Task: estimate the DFT-HSE06 result for CaHfPb2O6 (F-43m).
Answer: ρ 8.522 g/cm3, mean NN distance 2.221 Å, cell parameter a 8.282 Å and average of the 6 shortest interatomic distances from the Hf site 2.036 Å

Task: estimate the DFT-PBEsol result for Mn3NbZn8 (P3m1).
Answer: cell volume per atom 14 Å^3/atom

Q: What does DFT-r2SCAN give for Ta5Ru intermetallic (C2/m, monoclinic)?
A: The E_f is -0.2 eV/atom.

Q: What does TM give for WTiTa2O8 (Cm) (remark: doubtful: it includes the strain energy of another functional's geometry)?
A: The E_f is -2.5 eV/atom.

Task: estimate the PBEsol+D3(BJ) result for KMgCuTe2 (potassium magnesium copper telluride) (P2/c, monoclinic).
Answer: calculated E_gap 1.8 eV

Task: estimate the MVS result for CuInSn (F-43m).
Answer: density of states within about 0.2 eV of the Fermi energy 0.324 states/eV per atom and average Fermi velocity 11.62 10⁵ m/s

Task: estimate the DFT-r2SCAN result for ramsdellite TiO2 (Pnma) (+3% uniaxial strain along [010], other dimensions held).
Answer: electron effective mass 2.70 m_e
Measurements on unstrained TiO2 (anatase, I41/amd) find an electron mass of 1 m_e (single crystal).

Task: estimate the DFT-r2SCAN result for SiGe (P-4m2) (+0.5% biaxial strain in the (100) plane).
Answer: median of the optical transition energies 3.946 eV, energy difference ΔE with respect to the unstrained lattice 0.560 meV/atom and mean in-plane stress σ∥ (positive = tensile) 0.965 GPa

Task: estimate the WC result for Cs2SeI6 (Fm-3m, cubic).
Answer: electron effective mass 0.26 m_e

Task: estimate the PBEsol+DMFT result for Nb3B4 (niobium boride) (Immm, orthorhombic).
Answer: largest paramagnetic-state d-shell local moment at long times 0.056 μB, max. d-shell μ_inst 1.683 μB and ratio of the quasiparticle effective mass to the band mass 1.066

Task: estimate the DFT-PBEsol result for LaScOS2 (P4/nmm, tetragonal) (on the lattice of LaScOSe2).
Answer: strong-absorption edge at α = 10 × 10⁴ cm⁻¹ 2.421 eV, reflectivity R(λ = 589 nm) 28.46 %, real part of the complex refractive index at 589 nm 3.272, optical constant k at λ = 589 nm 0.209, real part of the complex refractive index at 193 nm 1.870 and optical constant k at λ = 193 nm 1.531

Q: What does DFT-r2SCAN give for ordered Hf0.25Zr0.75P (P-3m1, trigonal) (+3.38% shear strain between [11-20] and [1-100])?
A: The mean NN distance is 2.599 Å, the shortest bond length from P to its first coordination sphere is 2.558 Å and the longest P–X distance (X = first-shell neighbor) is 2.743 Å.